Calculated properties

We ran HSE06 on interstitial Rh in 4H-SiC (P63mc) (4H polytype, charge +2, spin 1/2, about Cs symmetry, nucleus: Si with 4 C at 1.87 to 1.89 Å, 3.74 Å from the atom with the most spin) and found that its spin density integrated over the atom's Voronoi cell is 0.017 electrons, its s-orbital spin population in the atom's PAW sphere is 0.002 electrons, its p-projected spin magnetization within the atom's PAW sphere is 0.004 electrons and its N<sub>d</sub>↑ − N<sub>d</sub>↓ in the atom's PAW sphere is 0.004 electrons. We ran PBEsol on HSE06 geometries on In on Si's site next to interstitial Ni in diamond cubic Si (Fd-3m) (charge 0, spin 1/2, about Cs symmetry, nucleus: In with 4 Si at 2.48 to 2.68 Å and 1 Ni at 2.53 Å, part of the defect, 2.53 Å from the atom with the most spin) and found that its spin density integrated over the atom's Voronoi cell is 0.084 electrons. We ran HSE06 on a substitutional Nb impurity at the Hf site in m-hafnium oxide (charge 0, spin 1/2, about C1 symmetry, nucleus: Hf with 7 O at 2.05 to 2.24 Å, 3.4 Å from the atom with the most spin) and found that its spin density integrated over the atom's Voronoi cell is 0.005 electrons and its N<sub>d</sub>↑ − N<sub>d</sub>↓ in the atom's PAW sphere is 0.005 electrons.